Calculations on MoBiF6 [R-3, rhombohedral] with RS-DDH yield a theoretical widest gap near the Fermi level of 4.724 eV, a theoretical gap between filled and empty levels of 4.724 eV and a largest spin moment on one atom of 2.022 μB.
Calculations on neutral Li in an interstitial position (Li_i) in KLaTi2O6 [P4/mmm, tetragonal] (40-atom cell) with AM05 yield a theoretical widest gap near the Fermi level of 1.986 eV and a theoretical gap between filled and empty levels of 0.000 eV.